Simulation summary

1. molybdenum ditelluride (R3m, rhombohedral): HSE06+D3 computed Eg 0.92 eV; vs experimental value: MoTe2 (P63/mmc): band gap 1.0 eV (indirect, bulk)
2. Cu5Sc3In2O10 (C2/m, monoclinic): r2SCAN computed Eg 1.92 eV
3. BeAlO2(OH) (R3m, rhombohedral): HSE06 computed Eg 8.38 eV
4. BeB2O4 (I-4): r2SCANh computed Eg 8.63 eV
5. CsBa2Sr2Ca2H5S4 (I4/mmm, tetragonal): DD-RSH-CAM with spin-orbit coupling computed Eg 4.25 eV
6. Cs3MgCl5 (I4/mcm): HSE06 computed Eg 5.99 eV
7. Ag2MgSnSe4 (I-42m): HSE06 computed Eg 1.02 eV
8. Gd8MnTa7O32 (C2, monoclinic): HSE06 computed Eg 2.17 eV